First-principles data

interstitial H in loosely packed, low-density amorphous InGaZnO₄ (4.75 g/cm³), avg. over O sites with 1 O–In, 1 O–Ga and 2 O–Zn bonds by r2SCAN (remark: a learned potential made the glass; not checked against measurements) => ΔE_site relative to the average oxygen site (charge +1) 0.21 eV